Relaxed structures from a DFT study of Sn on Ga's site at the Ga core of the 90° Shockley partial in GaAs (F-43m)

They can include metastable forms and reference structures, such as a clean host or a free molecule. Learned potentials proposed many of the starting structures, and made any amorphous part.

The defect in the dipole's cell (As288Ga287Sn, charge -1), relaxed in r2SCAN:
576
Lattice="19.6274 -19.6999 0.0151 21.968 19.6999 -0.0305 0 0 16.0337" pbc="T T T"
Ga 22.716 -15.989 0.01
Ga 17.99 -12.71 0.008
Ga 24.902 -12.669 0.005
As 10.973 -10.267 0.015
As 17.964 -10.251 0.008
As 24.88 -10.23 0.004
Ga 20.283 -9.432 0.009
As 20.32 -6.977 0.012
As 27.203 -6.982 0.008
Ga 8.584 -6.154 0.012
Ga 29.506 -6.181 0.023
Ga 15.696 -6.139 0.003
Ga 22.637 -6.149 0.009
As 8.492 -3.699 0.019
As 22.752 -3.697 0.014
As 29.551 -3.74 0.021
Ga 3.816 -2.872 0.008
Ga 18.19 -2.869 0.006
Ga 25.068 -2.858 0.002
As 3.501 -0.412 0.035
As 18.53 -0.427 -0.001
As 25.381 -0.417 0.001
Ga 20.851 0.415 -0.003
As 28.132 2.817 -0.001
As 35.437 2.817 -0.007
As 7.632 2.942 0.014
As 21.139 2.865 0.003
As 14.343 3.009 -0.003
Ga 30.541 3.566 0.046
Ga 16.64 3.732 0.005
Ga 23.475 3.695 0.003
Ga 9.877 3.847 0.013
As 30.588 6.072 0.014
As 16.714 6.173 0.008
As 23.581 6.154 0.002
As 9.841 6.261 -0.012
Ga 32.921 6.934 -0.014
Ga 12.15 7.019 -0.002
Ga 19.007 6.986 0.002
Ga 25.912 6.967 0.005
As 12.135 9.443 -0.005
As 19.026 9.435 -0.002
As 25.942 9.43 -0.003
Ga 14.438 10.224 0.023
Ga 28.268 10.241 0.002
Ga 21.323 10.261 -0.008
As 14.408 12.655 0.049
As 21.284 12.717 -0.018
As 28.236 12.707 -0.011
Ga 16.692 13.474 -0.016
Ga 23.585 13.54 -0.019
Ga 18.852 16.797 -0.026
As 10.048 -0.502 0.075
Ga 7.843 0.495 0.105
Ga 31.861 -3.027 0.168
Ga 13.806 0.625 0.208
As 32.373 -0.636 0.626
Ga 11.613 0.6 1.544
As 34.681 -0.61 1.706
As 12.259 -3.604 1.897
As 28.706 -0.454 1.948
As 16.981 -16.818 1.999
Ga 19.279 -15.984 2.008
As 19.167 -13.531 2.008
As 26.039 -13.483 2.002
Ga 14.457 -12.752 2.009
Ga 21.469 -12.709 2.01
As 14.458 -10.266 2.005
As 21.437 -10.257 2.01
As 28.302 -10.226 2.007
Ga 30.617 -9.484 2.013
Ga 9.811 -9.407 2.024
Ga 16.792 -9.437 2.015
Ga 23.739 -9.425 2.012
As 30.607 -7.066 2.013
As 16.834 -6.968 2.021
As 23.768 -6.977 2.012
As 9.826 -6.912 2.014
Ga 19.173 -6.155 2.018
Ga 26.074 -6.16 2.008
Ga 12.181 -6.081 1.961
As 5.02 -3.675 2.023
As 19.297 -3.697 2.026
As 26.162 -3.71 2.006
Ga 35.099 -3.019 1.981
Ga 21.635 -2.863 2.017
Ga 28.47 -2.911 2.018
Ga 14.696 -2.806 1.986
As 15.169 -0.386 2.025
As 21.926 -0.413 2.022
Ga 17.477 0.403 2.021
Ga 24.263 0.427 1.99
Ga 39.313 0.432 1.96
As 4.223 2.88 2.004
As 17.715 2.859 2.01
As 24.62 2.871 2.01
As 10.969 2.956 1.971
Ga 34.135 3.556 1.987
Ga 20.021 3.691 2.011
Ga 26.999 3.667 2.007
Ga 6.465 3.783 1.994
Ga 13.223 3.829 1.99
As 20.129 6.148 2.007
As 27.078 6.138 2.009
As 34.089 6.063 1.984
As 13.275 6.248 2.016
Ga 29.431 6.924 2.023
Ga 15.585 6.985 2.012
Ga 22.439 6.98 2.006
Ga 8.693 7.054 1.981
As 15.588 9.418 2.018
As 22.472 9.44 1.999
As 29.458 9.418 2.005
Ga 17.877 10.241 2.004
Ga 24.786 10.265 1.999
As 17.838 12.685 1.996
As 24.758 12.728 1.99
Ga 20.121 13.522 1.989
Ga 27.074 13.56 1.996
As 20.016 15.974 1.973
Ga 22.292 16.815 1.971
As 22.001 19.276 1.961
Ga 32.897 -6.295 2.098
Ga 7.334 -2.795 2.054
Ga 4.605 0.43 2.073
As 31.687 2.747 2.099
As 32.856 -3.873 2.196
As 6.962 -0.338 2.199
Ga 30.982 0.364 2.368
As 11.829 -0.395 3.778
Ga 35.701 0.403 3.823
Ga 11.191 -2.777 3.94
As 38.096 -0.429 3.887
Ga 27.643 0.387 3.944
As 20.427 -16.822 4.016
Ga 22.711 -15.983 4.022
As 15.669 -13.546 4.008
As 22.61 -13.536 4.018
Ga 17.99 -12.72 4.011
Ga 24.896 -12.703 4.019
As 10.978 -10.274 4.021
As 17.967 -10.26 4.014
As 24.86 -10.262 4.018
Ga 27.153 -9.453 4.015
Ga 13.301 -9.404 4.009
Ga 20.285 -9.439 4.015
As 20.325 -6.983 4.017
As 27.155 -7.028 4.017
As 13.325 -6.917 3.998
Ga 29.467 -6.319 4.016
Ga 22.64 -6.153 4.017
Ga 15.679 -6.116 4.025
Ga 8.67 -6.011 4.019
As 29.45 -3.911 4.005
As 36.238 -3.764 4.003
As 22.757 -3.7 4.017
As 15.777 -3.648 4.037
As 8.695 -3.494 4.021
Ga 3.774 -2.883 4.013
Ga 18.16 -2.855 4.03
Ga 25.074 -2.874 4.011
As 3.415 -0.429 4.015
As 25.331 -0.421 4.008
Ga 1.11 0.424 3.996
Ga 20.838 0.418 4.046
As 28.138 2.822 4.034
As 35.411 2.848 3.972
As 14.295 2.876 3.978
As 21.147 2.868 4.017
As 7.571 3.014 3.998
Ga 16.594 3.681 4.011
Ga 23.481 3.702 4.012
Ga 37.743 3.693 3.965
Ga 9.846 3.848 3.969
As 16.689 6.132 4.013
As 23.592 6.164 4.01
As 9.841 6.268 3.969
Ga 32.932 6.93 3.998
Ga 12.141 7.034 4.016
Ga 18.988 6.957 4.011
Ga 25.924 6.986 4.007
As 19.014 9.409 4.005
As 12.132 9.455 4.017
As 25.966 9.457 4.001
Ga 14.447 10.195 4.03
Ga 21.311 10.244 4.004
Ga 28.299 10.292 4
As 21.273 12.699 3.994
As 28.305 12.78 3.991
Ga 16.692 13.487 4.002
Ga 23.57 13.525 3.991
As 23.453 15.98 3.98
Ga 18.853 16.818 3.962
As 18.493 -0.41 4.078
Ga 14.122 0.403 4.074
Ga 30.565 3.59 4.102
As 30.589 6.084 4.055
As 14.43 12.618 4.056
Ga 31.67 -3.049 4.196
Ga 8.08 0.621 4.242
As 31.144 -0.646 4.69
Ga 10.299 0.61 5.333
As 28.877 -0.614 5.799
As 34.811 -0.479 5.871
Ga 39.225 0.416 5.922
As 10.936 2.933 5.925
As 16.946 -16.826 6.009
Ga 19.253 -15.995 6.016
As 19.151 -13.54 6.022
As 26.039 -13.491 6.032
Ga 14.501 -12.711 6.017
Ga 21.457 -12.717 6.023
As 21.427 -10.264 6.024
As 14.482 -10.242 6.011
As 28.305 -10.237 6.017
Ga 30.612 -9.468 6.038
Ga 9.815 -9.406 6.022
Ga 16.812 -9.427 6.018
Ga 23.729 -9.436 6.023
As 16.853 -6.966 6.016
As 23.757 -6.989 6.025
As 30.603 -7.045 6.043
As 9.827 -6.911 6.02
Ga 19.188 -6.153 6.022
Ga 26.063 -6.19 6.028
Ga 12.175 -6.068 6.02
As 4.997 -3.706 6.003
As 19.316 -3.698 6.022
As 26.131 -3.747 6.026
As 12.233 -3.581 6.027
Ga 28.435 -3.016 5.999
Ga 21.655 -2.864 6.026
Ga 35.08 -2.941 5.989
Ga 7.298 -2.814 5.998
As 6.741 -0.398 6.033
As 21.969 -0.417 6.036
Ga 4.465 0.424 6.027
Ga 24.295 0.431 6.03
As 4.223 2.884 6.01
As 17.703 2.861 6.024
As 24.614 2.879 6.023
Ga 13.232 3.723 5.987
Ga 20.019 3.685 6.021
Ga 26.977 3.688 6.012
Ga 34.228 3.675 6.018
Ga 6.481 3.773 6.015
As 20.125 6.144 6.018
As 34.151 6.142 6
As 13.256 6.17 6.002
As 27.074 6.154 6.016
Ga 8.699 7.034 5.983
Ga 15.562 6.95 6.017
Ga 22.437 6.972 6.014
Ga 29.418 6.965 6.031
As 15.582 9.385 6.026
As 22.469 9.431 6.008
As 29.453 9.444 6.01
Ga 17.871 10.22 6.007
Ga 24.783 10.251 6.005
As 17.839 12.666 5.997
As 24.749 12.711 5.994
Ga 20.114 13.525 5.992
Ga 27.064 13.536 5.989
As 20.002 15.982 5.976
Ga 22.278 16.821 5.978
As 21.951 19.28 5.951
Ga 32.906 -6.294 6.066
As 32.872 -3.869 6.119
Ga 14.649 -2.79 6.067
Ga 17.352 0.415 6.095
As 31.904 2.811 6.109
As 14.972 -0.343 6.214
Ga 32.566 0.418 6.343
As 10.166 -0.4 7.609
Ga 10.814 -2.786 7.923
Ga 35.903 0.362 7.88
Ga 9.873 3.806 7.93
As 20.42 -16.824 8.023
Ga 22.706 -15.987 8.019
As 15.671 -13.538 8.027
As 22.616 -13.533 8.028
Ga 17.988 -12.712 8.029
Ga 24.899 -12.674 8.025
As 10.98 -10.26 8.03
As 17.965 -10.252 8.029
As 24.877 -10.233 8.029
Ga 13.31 -9.421 8.019
Ga 20.285 -9.432 8.03
Ga 27.181 -9.426 8.026
As 20.327 -6.976 8.031
As 27.202 -6.983 8.033
As 13.353 -6.945 8.005
Ga 29.508 -6.189 8.045
Ga 8.593 -6.138 8.023
Ga 15.704 -6.144 8.026
Ga 22.646 -6.147 8.033
As 36.229 -3.789 7.983
As 8.502 -3.677 8.01
As 15.833 -3.688 8.026
As 22.773 -3.69 8.032
As 29.56 -3.741 8.037
Ga 3.797 -2.883 8.014
Ga 18.196 -2.871 8.034
Ga 25.099 -2.86 8.035
As 3.412 -0.43 8.042
As 18.539 -0.427 8.049
As 25.509 -0.42 7.963
As 38.219 -0.439 7.964
Ga 1.077 0.417 8.014
Ga 7.897 0.426 7.987
Ga 20.87 0.414 8.04
Ga 27.906 0.412 7.964
As 35.432 2.811 8.004
As 7.634 2.895 7.987
As 21.141 2.866 8.031
As 28.186 2.856 7.991
As 14.362 3 8.019
Ga 16.647 3.748 8.025
Ga 23.478 3.696 8.031
Ga 37.736 3.699 8
As 30.598 6.108 8.023
As 9.838 6.229 7.975
As 16.71 6.182 8.028
As 23.583 6.154 8.023
Ga 32.937 6.947 8.007
Ga 12.14 7 8.002
Ga 19.005 6.99 8.02
Ga 25.916 6.963 8.025
As 12.129 9.427 8.016
As 19.021 9.436 8.018
As 25.945 9.428 8.014
Ga 14.44 10.188 8.026
Ga 28.271 10.247 8.019
Ga 21.318 10.26 8.01
As 14.42 12.612 8.043
As 21.276 12.715 8
As 28.243 12.713 8.001
Ga 16.689 13.471 7.993
Ga 23.576 13.535 7.997
As 23.464 15.991 7.985
Ga 18.847 16.799 7.983
Ga 30.59 3.622 8.067
Ga 31.88 -3.028 8.173
Ga 13.893 0.614 8.265
As 32.406 -0.633 8.558
Ga 11.627 0.613 9.241
As 34.694 -0.615 9.758
As 12.227 -3.553 9.892
As 11 2.938 9.884
As 16.969 -16.824 10.025
Ga 19.268 -15.986 10.029
As 19.163 -13.533 10.031
As 26.049 -13.504 10.017
Ga 14.457 -12.752 10.033
Ga 21.465 -12.708 10.03
As 14.461 -10.264 10.031
As 21.44 -10.255 10.031
As 28.305 -10.257 10.026
Ga 30.605 -9.477 10.031
Ga 9.816 -9.404 10.04
Ga 16.795 -9.436 10.035
Ga 23.742 -9.42 10.035
As 30.596 -7.055 10.045
As 16.842 -6.968 10.043
As 23.778 -6.971 10.035
As 9.829 -6.909 10.023
Ga 19.181 -6.155 10.038
Ga 26.085 -6.148 10.036
Ga 12.174 -6.043 9.97
As 5.002 -3.699 10.029
As 19.319 -3.697 10.044
As 26.191 -3.698 10.039
Ga 35.09 -3.03 9.998
Ga 21.663 -2.858 10.039
Ga 14.674 -2.812 10.001
As 28.787 -0.45 10.043
As 6.921 -0.425 10.043
As 22.019 -0.415 10.024
Ga 4.544 0.427 10.029
Ga 24.391 0.414 10.009
Ga 39.274 0.421 9.989
As 4.234 2.88 10.01
As 17.703 2.868 10.038
As 24.647 2.867 10.022
Ga 34.127 3.549 10.008
Ga 20.015 3.693 10.036
Ga 27.024 3.651 10.038
Ga 6.489 3.757 9.955
Ga 13.238 3.837 10.002
As 20.125 6.149 10.025
As 27.091 6.128 10.022
As 34.095 6.061 10.003
As 13.274 6.252 10.024
Ga 29.439 6.931 10.046
Ga 8.712 7.012 9.99
Ga 15.582 6.991 10.034
Ga 22.436 6.978 10.025
As 15.583 9.421 10.04
As 22.468 9.437 10.016
As 29.461 9.423 10.021
Ga 17.872 10.247 10.022
Ga 24.782 10.257 10.015
As 17.829 12.692 10.014
As 24.75 12.718 10.005
Ga 20.113 13.525 10.005
Ga 27.066 13.539 10.008
As 20.004 15.976 9.99
Ga 22.28 16.814 9.988
As 21.969 19.272 9.993
Ga 32.906 -6.343 10.077
Ga 7.332 -2.886 10.06
Ga 28.508 -2.901 10.056
As 15.168 -0.398 10.08
Ga 17.476 0.413 10.066
As 31.689 2.771 10.095
As 32.875 -3.948 10.16
Ga 31.065 0.367 10.311
As 11.46 -0.261 11.612
Ga 11.166 -2.687 11.931
As 38.101 -0.43 11.937
Ga 35.681 0.362 11.893
Ga 9.938 3.738 11.93
As 20.438 -16.821 12.03
Ga 22.723 -15.981 12.033
As 15.663 -13.556 12.03
As 22.62 -13.533 12.034
Ga 17.982 -12.723 12.032
Ga 24.908 -12.7 12.029
As 10.979 -10.272 12.038
As 17.966 -10.262 12.033
As 24.878 -10.254 12.034
Ga 13.295 -9.386 12.026
Ga 20.286 -9.438 12.035
Ga 27.175 -9.436 12.03
As 20.333 -6.982 12.036
As 27.187 -7 12.039
As 13.316 -6.888 12.01
Ga 29.486 -6.211 12.047
Ga 15.677 -6.109 12.04
Ga 22.649 -6.144 12.038
Ga 8.665 -6.039 12.032
As 36.228 -3.756 12.031
As 22.783 -3.693 12.038
As 15.775 -3.645 12.047
As 8.7 -3.53 12.024
Ga 3.783 -2.894 12.028
Ga 18.164 -2.857 12.037
As 3.45 -0.432 12.027
As 25.44 -0.416 12.047
Ga 1.122 0.423 12.011
Ga 13.928 0.38 12.026
Ga 20.889 0.415 12.034
As 35.388 2.821 11.998
As 14.246 2.872 12.011
As 21.157 2.868 12.029
As 7.612 3.025 12.011
Ga 16.561 3.672 12.038
Ga 23.494 3.694 12.028
Ga 37.716 3.678 11.989
As 16.679 6.131 12.036
As 9.855 6.189 11.981
As 23.596 6.158 12.022
Ga 32.934 6.927 12.018
Ga 12.135 7.035 12.021
Ga 18.981 6.957 12.027
Ga 25.929 6.976 12.021
As 19.01 9.412 12.021
As 25.966 9.448 12.014
As 12.124 9.457 12.029
Ga 21.308 10.247 12.02
Ga 28.298 10.281 12.02
As 21.269 12.703 12.01
As 28.298 12.768 12.006
Ga 16.681 13.499 12.022
Ga 23.568 13.525 12.007
As 23.454 15.982 11.995
Ga 18.846 16.824 11.986
As 29.507 -3.787 12.075
Ga 31.775 -2.983 12.133
Ga 25.107 -2.856 12.053
As 32.284 -0.648 12.081
As 18.55 -0.419 12.07
Ga 7.637 0.639 12.066
As 28.156 2.819 12.064
Ga 30.562 3.586 12.118
As 30.595 6.083 12.071
Ga 14.441 10.204 12.052
As 14.418 12.627 12.076
Ga 27.809 0.353 12.159
Ga 39.256 0.413 13.946
As 16.95 -16.829 14.025
Ga 19.257 -15.995 14.031
As 19.157 -13.539 14.037
As 26.054 -13.49 14.042
Ga 14.483 -12.722 14.031
Ga 21.462 -12.713 14.039
As 21.436 -10.258 14.04
As 28.317 -10.252 14.026
As 14.473 -10.246 14.022
Ga 30.614 -9.45 14.049
Ga 9.816 -9.406 14.04
Ga 16.804 -9.429 14.033
Ga 23.738 -9.421 14.034
As 16.847 -6.967 14.03
As 23.775 -6.973 14.042
As 9.826 -6.909 14.039
Ga 19.183 -6.154 14.035
Ga 26.083 -6.147 14.042
Ga 12.164 -6.022 14.028
As 5.009 -3.701 14.025
As 19.313 -3.701 14.032
As 12.211 -3.514 14.033
Ga 7.339 -2.884 14.004
Ga 21.653 -2.865 14.034
Ga 35.088 -2.908 14.028
As 34.819 -0.462 13.993
As 21.974 -0.419 14.039
Ga 4.534 0.428 14.027
Ga 24.299 0.421 14.028
As 4.243 2.884 14.022
As 17.699 2.852 14.032
As 24.623 2.872 14.037
As 10.945 3.06 14.025
Ga 34.187 3.63 14.038
Ga 20.013 3.684 14.028
Ga 26.988 3.691 14.041
Ga 13.243 3.825 14.019
As 20.126 6.144 14.029
As 34.135 6.113 14.021
As 13.278 6.244 14.02
As 27.074 6.155 14.034
Ga 8.723 7.01 13.992
Ga 15.585 6.991 14.04
Ga 22.439 6.971 14.025
As 22.47 9.432 14.021
As 29.456 9.438 14.031
Ga 17.879 10.238 14.025
Ga 24.785 10.252 14.018
As 17.84 12.679 14.015
As 24.752 12.715 14.009
Ga 20.117 13.533 14.012
Ga 27.069 13.535 14.006
As 20.007 15.987 13.995
Ga 22.286 16.823 13.999
As 21.986 19.283 13.98
As 30.607 -7.025 14.055
Ga 32.904 -6.254 14.091
As 32.872 -3.834 14.133
As 26.191 -3.705 14.056
Ga 14.652 -2.762 14.071
Ga 28.474 -2.801 14.059
As 29.085 -0.458 14.066
As 6.89 -0.42 14.083
Ga 17.364 0.399 14.052
As 31.855 2.761 14.124
Ga 6.495 3.776 14.061
Ga 29.422 6.954 14.052
As 15.587 9.422 14.054
As 14.978 -0.319 14.168
Ga 32.382 0.319 14.279
Sn 11.628 0.507 14.252
Ga 27.742 0.356 15.887
Ga 35.964 0.387 15.913
As 20.432 -16.824 16.033
As 15.672 -13.534 16.038
As 22.623 -13.534 16.039
Ga 13.302 -9.42 16.026
Ga 27.183 -9.423 16.029
As 13.345 -6.94 16.005
As 36.234 -3.792 16.007
As 15.826 -3.682 16.03
Ga 10.815 -2.855 16.016
As 38.257 -0.439 15.996
Ga 1.141 0.421 16.023
Ga 37.739 3.708 16.011
As 23.481 15.998 16.001
